DFT results

low quartz (SiO2), tin at the silicon position complexed with interstitial sodium, in its lowest form at each charge by HSE (remark: the supercell may bias an open shell's anisotropy; depends on the cell's size; not checked against measurements) -> lowest principal value of the force dipole tensor at defect charge q = 0 (positive when it dilates the crystal) 1.2 eV, median of the three elastic dipole tensor eigenvalues for the defect with charge 0 (positive when the crystal tends to expand) 4.6 eV, P1 in the 0 charge state (elastic dipole principal values ordered P1 ≥ P2 ≥ P3, positive for dilatation of the crystal) 20.3 eV
CH2C(a) → CHC(a) + H(a) on the Ir(111) surface with a preadsorbed nitrogen density of 3.9 atoms/nm², 1.03 nm² cell by rev-vdW-DF2 (remark: not checked against measurements) -> energy change of the surface reaction, each species adsorbed on its own 0.85 eV
cubic C (#227), substitutional boron complexed with substitutional oxygen, charge 0, spin 1/2, about Cs symmetry, nucleus: B with 3 C at 1.56 to 1.58 Å and 1 O at 1.58 Å, part of the defect, 2.81 Å from the atom with the most spin by DD-PBE0 on HSE06 geometries -> ¹¹B isotropic HFCC 0.21 MHz, ¹¹B anisotropic hyperfine constant b (A∥ = a + 2b) 1.18 MHz, ¹¹B quadrupolar coupling constant CQ 3.52 MHz, ∫(ρ↑ − ρ↓) dV over the atom's Voronoi cell 0.003 electrons
cubic Nb (#229), in tension along [111], other stresses relaxed by r²SCAN (remark: past the first instability in r2SCAN) -> ΔV/V0 at 30% tensile strain 10.9 %, ΔV/V0 at 32.5% tensile strain 12.2 %, ΔV/V0 at 35% tensile strain 13.2 %, ΔV/V0 at 36.4% tensile strain 13.6 %, ΔV/V0 at 37.5% tensile strain 14.0 %, ΔV/V0 at 40% tensile strain 14.4 %
Ge, substitutional phosphorus complexed with substitutional tin, in its lowest form at each charge by DD-r2SCAN -> elastic dipole P at charge +1, Fermi level at the valence band maximum, with Pij = P δij (positive for expansion of the host) 3.5 eV
low-density amorphous InGaZnO4 (5.53 g/cm³), O atom (bonded to 1 In, 1 Ga and 1 Zn; 1.64 Å from the defect) at interstitial H (charge +1; as a hydroxyl; nearest metals Ga at 2.3 Å, Zn at 2.3 Å, Zn at 2.7 Å, Ga at 2.8 Å and In at 3.0 Å) by r²SCAN (remark: not checked against measurements; a learned potential made the glass; without the cell's charged background, about 0.2 eV higher per unit of positive charge; with the core hole its sign may differ) -> O 1s XPS binding energy shift (initial-state approximation) referenced to the mean of all O sites in the defect-free film 0.37 eV, O 1s binding energy shift in the initial-state approximation, relative to the same atom without the defect 0.46 eV
amorphous Ga-Zn oxide (Ga:Zn = 1:2), O atom (bonded to 1 Ga and 3 Zn; 3.23 Å from the defect) at an O vacancy (charge +2; the missing O was bonded to 1 Ga and 3 Zn; nearest metals Zn at 2.3 Å, Zn at 2.8 Å, Zn at 3.3 Å, Zn at 3.3 Å and Zn at 3.6 Å) by LAK on r2SCAN geometries (remark: such values missed their lab check; a learned potential made the glass; includes a lasting rearrangement of the glass) -> C_Q (e²qQ/h) of ¹⁷O 2.46 MHz
prereaction complex for the ligand exchange IrH2F4(g) + AlH3(g) → IrH3F3(g) + AlH2F(g), doublet by ωB97M-V//ωB97X-D3(BJ) (remark: not checked against measurements; a species has a lower, rearranged form; strong spin-orbit coupling is left out) -> enthalpy relative to the separated reactants at 298 K -204.9 kJ mol⁻¹
NbSi2 (P6222), dissolved Rh, rich limits set by the pure elements or spontaneous vacancies, ignoring other compounds by optB86b-vdW on r2SCAN geometries (remark: not checked against measurements) -> equilibrium activation energy for diffusion by the interstitial mechanism, relative to its most stable site (Nb-rich limit) 3.30 eV, equilibrium activation energy for diffusion by the interstitial mechanism, relative to its most stable site (Si-rich limit) 4.22 eV
In-Ga-Zn oxide (amorphous, 3:2:1 metal atomic ratio), 17 O atoms (those within 4 Å of the defect) at an O vacancy holding one H (charge -1; as H on metal; the missing O was bonded to 1 In, 2 Ga and 1 Zn; nearest metals Ga at 1.8 Å, In at 1.9 Å, Ga at 2.3 Å, Zn at 2.3 Å and Ga at 3.5 Å) by r²SCAN (remark: not checked against measurements; a learned potential made the glass; metals trap two of the electrons, and in HSE06 such forms are almost never as stable as charge +1; without the cell's charged background, about 0.2 eV higher per unit of positive charge) -> mean initial-state chemical shift in O 1s binding energy with respect to the same sites in the defect-free host -0.03 eV
germanium-silicon bond oxidation by an aqueous etchant of H2O2 plus HF in the GeH2(OH)-SiH3 cluster used to model SiGe, 3 further explicit waters, etchant at 1 mol/L, its parts already together, multistep oxidation by r2SCAN-D4/SMD//B3LYP-D4 (remark: this method missed its lab check; ωB97M-V's barriers for Ge and SiGe are far above those from measured etch rates) -> Gibbs energy of activation at 25 °C taken as the largest increase from the reactants or any preceding minimum 71.4 kJ mol⁻¹, log10 of the pseudo-first-order Eyring rate constant per bond in s⁻¹ at 25 °C and 1 mol/L preassociated etchant 0.3
HfZrO4 (#7), aluminum at the zirconium position complexed with yttrium at the hafnium position, polar orthorhombic phase, Hf and Zr in alternate (001) planes, charge -1, spin 1/2, about C1 symmetry, nucleus: O with 1 Al at 1.92 Å, 1 Zr at 2.40 Å and 1 Y at 2.43 Å, with the most spin by HSE (remark: this charge is never the stable one) -> l = 1 component of the spin population in the atom's PAW sphere 0.666 electrons
Ge–O bond cleavage in Ge(OH)F2-OSiH3 (a cluster model of SiGe oxide) by HF in aqueous solution, 3 further explicit waters, etchant at 1 mol/L, associative path by ωB97M-V/C-PCM//B3LYP-D4 (remark: this method missed its lab check; the change with temperature is unreliable; another path, with a much lower barrier, may be taken instead) -> decadic logarithm of the Eyring–Polanyi rate per bond in s⁻¹ at 80 °C with etchant at 1 mol dm⁻³ 7.2
AlAs, oxygen at the arsenic position, net spin 1 μB at charge 0 and 0 μB at charge -1 by DD-r2SCAN (remark: one vibration describes it poorly; such values missed their lab check) -> dimensionless Huang–Rhys coupling constant S for the defect relaxing in charge state 0 from its charge -1 geometry 59, ħΩ (charge 0, 0/-1 configuration coordinate) 16 meV, dimensionless Huang–Rhys coupling constant S for the defect relaxing in charge state -1 from its charge 0 geometry 30, ħΩ (charge -1, 0/-1 configuration coordinate) 23 meV, emission bandwidth at 0 K for hole capture by a center of charge -1 0.25 eV
amorphous gallium zinc oxide with an atomic Ga:Zn ratio of 1:1, O atom (neighbours Ga at 1.83 Å (which has 4 O), Ga at 1.86 Å (4 O), Zn at 2.03 Å (4 O)), defect-free, quenched sample 6 by HSE06 ΔSCF on r2SCAN geometries (remark: not checked against measurements; a learned potential made the glass) -> ΔEB(O 1s) with respect to the pristine-film O average -0.07 eV
LiF (Fm-3m), in tension along [100], other stresses relaxed by r²SCAN (remark: past the first instability in r2SCAN) -> shortest Li–F bond length at peak stress among bonds present in the unstrained crystal 1.93 Å, maximum Li–F bond length at peak stress (bonds as defined in the unstrained crystal) 2.34 Å
amorphous In-Ga-Zn oxide (In:Ga:Zn = 5:1:6), Zn atom (with a share of the trapped electrons; neighbours O at 1.97, 1.98 and 2.06 Å; nearest metal In at 2.60 Å; 1.74 Å from the defect) at an O vacancy (charge 0; the missing O was bonded to 1 In and 2 Zn; nearest metals In at 1.3 Å, Zn at 1.7 Å, Zn at 2.7 Å, Zn at 2.8 Å and Zn at 3.2 Å) by r²SCAN (remark: not checked against measurements; a learned potential made the glass; includes a lasting rearrangement of the glass; with the core hole its sign may differ) -> Zn 1s XPS binding energy shift (initial-state approximation) referenced to the mean of all Zn sites in the defect-free film 0.72 eV, Zn 1s binding energy shift in the initial-state approximation, relative to the same atom without the defect 0.95 eV
reaction Ru(C6H6)(chd)* → Ru(cyclo[CH2CHCHCHCHCH])(C6H6)* + H* on Ru(10-15) precovered with 5.9 CO per nm², 1.69 nm² cell, chd: 1,3-cyclohexadiene by harmonic transition-state theory on RPBE//rev-vdW-DF2 (remark: any barrier to entering the layer is left out; may be too fast, as any rise to the separated fragments isn't counted) -> log10 of the reactive sticking probability at 300 °C, assuming no blocking by the layer -13.1
Mo(110)-(2×1) with 0.5 ML of O in threefold hollow sites, F atom (bonded to C) of intact adsorbed CF2, coverage 0.89 per nm² by RPBE ΔSCF on r2SCAN+rVV10 geometries (remark: its lab check passed, but had no case like this) -> F 1s core-level binding energy relative to EF (calibrated against one experimental peak) 685.67 eV
fluorite CeO2, rhodium at the cerium position by r2SCAN with HSE06 band edges (remark: less sure for a partly filled d or f shell; r2SCAN misplaces the host's 4f levels; a charge may not be stable; an unsure finite-size correction; the host's gap may be too narrow) -> (6+/7+) charge transition level above the VBM 0.17 eV, (6+/7+) charge transition level below the CBM 3.45 eV
clean monoclinic HfO2(001) slab, F atom (bonded to 2 Hf of the surface; F-surface Hf 2.08 to 2.16 Å) of reacted hexafluorobutadiene (split into C4F4 (on Hf and O) and 2 × F (on Hf)), coverage 0.95 per nm² by r2SCAN on r2SCAN+rVV10 geometries (remark: the surface is metastable, as it has a lower form; other products may be lower) -> F Bader charge (ground state) -0.75 e, Bader charge on core-ionised F, counting the hole's positive charge -0.02 e, number of electrons gained by the adsorbate on core-hole formation from Bader analysis, which overestimates the charge transfer 0.19
reactant complex of the gas-phase protolysis Ir(Me-amd)(CO)2 + CH3OH → Ir(CH3O)(CO)2 + HMe-amd, singlet; HMe-amd: N,N'-dimethylacetamidine, Me-amd: N,N'-dimethylacetamidinate by ωB97X-D3(BJ) -> d(H–N) for the bond formed by the reaction 2.75 Å, Mayer bond index of the H-N bond that the reaction creates 0.00
surface reaction HfI4(ads) + H(ads) → HfI3(ads) + HI(ads) on Si-terminated HfSi(210) (lattice parameters b < c < a) by harmonic transition-state theory on optB88-vdW//rev-vdW-DF2 (remark: the same calculation in rev-vdW-DF2 missed its lab check on barriers) -> log10 k_fwd (s⁻¹ per site, unit coverages) at 200 °C -7.5, log10 k_fwd (s⁻¹ per site, unit coverages) at 300 °C -3.8, log10 k_fwd (s⁻¹ per site, unit coverages) at 400 °C -1.3, base-10 logarithm of the per-site reverse rate constant in s⁻¹ at 300 °C and unit coverages 7.7
amorphous In-Zn oxide (In:Zn = 1:3), In atom (bonded to 5 O; 3.27 Å from the defect) at an O vacancy (charge +2; the missing O was bonded to 1 In and 3 Zn; nearest metals Zn at 2.1 Å, Zn at 2.1 Å, In at 2.5 Å, Zn at 2.8 Å and In at 3.3 Å) by r²SCAN (remark: such values missed their lab check, which had only other elements; a learned potential made the glass) -> ¹¹⁵In nuclear quadrupole coupling constant (C_Q) -93 MHz, quadrupolar asymmetry 0.67